DFT results

Zn4Se3S in R3m was studied in r2SCAN (remark: without LO-TO splitting), where its maximum zone-center phonon frequency (no LO-TO splitting) equals 315 cm⁻¹.

Within r2SCAN, Gd4Si3S12 in R3c (remark: without LO-TO splitting) is found to have a maximum zone-center phonon frequency (no LO-TO splitting) of 565 cm⁻¹.